{"formula": "GaO2SbSe", "sg": "P4mm", "case": "biaxial ε_∥ = +1.5%, (001) plane", "xc": "PBEsol+D3(BJ)", "energy relative to the unstrained cell [meV/atom]": 5.362, "mean in-plane stress, positive in tension [GPa]": 3.507}
{"formula": "BaO7Si2Zn2", "sg": "Cmcm", "case": "+3% [100]/[001] shear strain", "xc": "PET-OMAD-S (machine-learned potential)", "energy relative to the unstrained cell [meV/atom]": 1.845, "shear stress [GPa]": 1.401}
{"formula": "MgScAlTe4", "sg": "I-4", "case": "-0.5% uniaxial strain along [110]", "xc": "SevenNet-0 (machine-learned potential)", "energy relative to the unstrained cell [meV/atom]": 0.093, "uniaxial stress, positive in tension [GPa]": -0.174}
{"formula": "Co2Pt", "sg": "P-3m1", "case": "-1% biaxial strain in the (0001) plane", "xc": "r2SCAN-L", "remark": "doubtful", "energy relative to the unstrained cell [meV/atom]": 3.993}
{"formula": "hanawaltite (Cl2Hg7O3)", "case": "biaxial ε_∥ = +1%, (001) plane", "xc": "CHGNet 0.3.0 (machine-learned potential)", "energy relative to the unstrained cell [meV/atom]": 0.323, "mean in-plane stress, positive in tension [GPa]": 0.200}
{"formula": "γ-Si3N4", "sg": "Fd-3m", "case": "-1.6% uniaxial strain along [110]", "xc": "DFT-r2SCAN", "energy relative to the unstrained cell [meV/atom]": 4.750, "uniaxial stress, positive in tension [GPa]": -11.21}
{"formula": "B3 magnesium selenide", "case": "biaxial ε_∥ = -3%, (001) plane", "xc": "PET-OMat-S (machine-learned potential)", "energy relative to the unstrained cell [meV/atom]": 7.151, "mean in-plane stress, positive in tension [GPa]": -1.484}
{"formula": "CKN5O2", "sg": "Cc", "case": "biaxial ε_∥ = -0.5%, (001) plane", "xc": "DFT-r2SCAN", "energy relative to the unstrained cell [meV/atom]": 0.170, "mean in-plane stress, positive in tension [GPa]": -0.152}
{"formula": "Co2WSi3", "sg": "P-4m2", "case": "+1.6% biaxial strain in the (001) plane", "xc": "PET-OMat-S (machine-learned potential)", "energy relative to the unstrained cell [meV/atom]": 6.369, "mean in-plane stress, positive in tension [GPa]": 4.668}
{"formula": "Pb6S2SeTe3", "sg": "Pmmm", "case": "biaxial ε_∥ = -1.5%, (001) plane", "xc": "PET-OMat-S (machine-learned potential)", "energy relative to the unstrained cell [meV/atom]": 3.598, "mean in-plane stress, positive in tension [GPa]": -1.218}
{"formula": "tantalum monophosphide", "sg": "I4_1md", "case": "uniaxial [110] strain of -0.8%", "xc": "DFT (LDA)", "energy relative to the unstrained cell [meV/atom]": 1.456, "uniaxial stress, positive in tension [GPa]": -3.668}
{"formula": "Pt8Rh", "sg": "I4/mmm", "case": "uniaxial [001] strain of -1.5%", "xc": "MACE-MPA-0 (machine-learned potential)", "energy relative to the unstrained cell [meV/atom]": 1.199, "uniaxial stress, positive in tension [GPa]": -1.613}
{"formula": "C4HfSi4Sn", "sg": "Cm", "case": "biaxial ε_∥ = -3%, (001) plane", "xc": "DFT-PBEsol", "energy relative to the unstrained cell [meV/atom]": 22.90, "mean in-plane stress, positive in tension [GPa]": -9.170}
{"formula": "Fe3PtZr8", "sg": "C222", "case": "+3.6% [001]/[010] shear strain", "xc": "MACE-MPA-0 (machine-learned potential)", "energy relative to the unstrained cell [meV/atom]": 1.704, "shear stress [GPa]": 0.796}
{"formula": "Pt2Mo-type VNi2", "sg": "Immm", "case": "+2.4% biaxial strain in the (001) plane", "xc": "PET-OMAD-S (machine-learned potential)", "energy relative to the unstrained cell [meV/atom]": 15.49, "mean in-plane stress, positive in tension [GPa]": 9.038}
{"formula": "BInIr2", "sg": "Cmcm", "case": "uniaxial [010] strain of +1%", "xc": "PET-OMat-S (machine-learned potential)", "energy relative to the unstrained cell [meV/atom]": 1.027, "uniaxial stress, positive in tension [GPa]": 2.375}
{"formula": "AuBiCs2", "sg": "Cmcm", "case": "biaxial ε_∥ = -1.5%, (001) plane", "xc": "DFT-PBEsol", "energy relative to the unstrained cell [meV/atom]": 1.668, "mean in-plane stress, positive in tension [GPa]": -0.424}
{"formula": "AuF6GaNa2", "sg": "C2/m", "case": "biaxial ε_∥ = -0.5%, (100) plane", "xc": "DFT-PBEsol", "energy relative to the unstrained cell [meV/atom]": 0.286, "mean in-plane stress, positive in tension [GPa]": -0.236}
{"formula": "Co4PtNi3", "sg": "C2/m", "case": "-2.25% biaxial strain in the (100) plane, other dimensions held", "xc": "EAM (force field)", "energy relative to the unstrained cell [meV/atom]": 16.91, "mean in-plane stress, positive in tension [GPa]": -11.32}
{"formula": "Mn5Si3", "sg": "P6_3/mcm", "case": "biaxial ε_∥ = -1%, (0001) plane", "xc": "DFT-r2SCAN", "energy relative to the unstrained cell [meV/atom]": 4.054, "mean in-plane stress, positive in tension [GPa]": -5.627}
{"formula": "digallium pentatelluride", "sg": "I4/m", "case": "+3.38% [001]/[100] shear strain", "xc": "DFT-PBEsol", "energy relative to the unstrained cell [meV/atom]": 1.929, "shear stress [GPa]": 0.612}
{"formula": "L12 Co3Ta", "sg": "Pm-3m", "case": "under uniaxial strain of +3% in the [111] direction, other dimensions fixed", "xc": "DFT-r2SCAN", "remark": "doubtful", "energy relative to the unstrained cell [meV/atom]": 15.76}
{"formula": "CoNiSi2Ti2", "sg": "R3m", "case": "biaxial ε_∥ = +3%, (0001) plane", "xc": "r2SCAN+rVV10", "energy relative to the unstrained cell [meV/atom]": 17.11, "mean in-plane stress, positive in tension [GPa]": 5.912}
{"formula": "corundum-type V2O3", "sg": "R-3c", "case": "+1.12% shear strain between [0001] and [11-20]", "xc": "PET-OMat-S (machine-learned potential)", "energy relative to the unstrained cell [meV/atom]": 0.342, "shear stress [GPa]": 0.871}
{"formula": "FeSi2Ti2", "sg": "Immm", "case": "+4.5% [001]/[010] shear strain", "xc": "PET-OMat-S (machine-learned potential)", "energy relative to the unstrained cell [meV/atom]": 10.51, "shear stress [GPa]": 5.355}
{"formula": "AgC5N6H3", "sg": "P21/c", "case": "-1.2% uniaxial strain along [001]", "xc": "DFT-PBEsol", "energy relative to the unstrained cell [meV/atom]": 0.248, "uniaxial stress, positive in tension [GPa]": -0.654}
{"formula": "TiV2Ta3Ge3", "sg": "Amm2", "case": "+4.5% shear strain between [001] and [100]", "xc": "PET-OMat-S (machine-learned potential)", "energy relative to the unstrained cell [meV/atom]": 10.54, "shear stress [GPa]": 4.787}
{"formula": "Ga2Hf3", "sg": "P4/mbm", "case": "biaxial ε_∥ = +3%, (001) plane", "xc": "DFT-r2SCAN", "remark": "doubtful", "energy relative to the unstrained cell [meV/atom]": 6.935}
{"formula": "Co3Ni7", "sg": "Amm2", "case": "uniaxial [100] strain of +2%", "xc": "EAM (force field)", "energy relative to the unstrained cell [meV/atom]": 3.871, "uniaxial stress, positive in tension [GPa]": 5.820}
{"formula": "As3GaIn5Sb3", "sg": "Pmm2", "case": "+1.5% equibiaxial strain in (100), other strain components zero", "xc": "PET-OMat-S (machine-learned potential)", "energy relative to the unstrained cell [meV/atom]": 4.486, "mean in-plane stress, positive in tension [GPa]": 1.454}
{"formula": "Al2Au5Ca2", "sg": "P4/mmm", "case": "biaxial ε_∥ = +1%, (100) plane", "xc": "BLYP", "energy relative to the unstrained cell [meV/atom]": 0.186, "mean in-plane stress, positive in tension [GPa]": 0.409}
{"formula": "Lu", "sg": "P63/mmc", "case": "+0.75% uniaxial strain along [11-20]", "xc": "SevenNet-l3i5 (machine-learned potential)", "energy relative to the unstrained cell [meV/atom]": 0.194, "uniaxial stress, positive in tension [GPa]": 0.274}